DFT results

compound & symmetry & theory & heat of formation [eV atom⁻¹] \\
\hline
Cu$_{3}$TaMg$_{2}$P$_{4}$ & P$\bar{4}$2m & DFT-LDA & -0.37 \\